## Si2GeO6 (C2)
BLYP results
remark: doubtful: it includes the strain energy of another functional's geometry
energy of mixing from SiO2 and GeO2 in the P3221 structure: 13.23 meV/atom